Simulation summary

At the DFT-PBEsol level, SrPbHfTiO6 (space group No. 47) (remark: doubtful: the cell and its end members may not have kept one structure) shows a formation energy referenced to the P4/mmm phases of Sr2HfTiO6 and Pb2HfTiO6 of -0.799 meV/atom.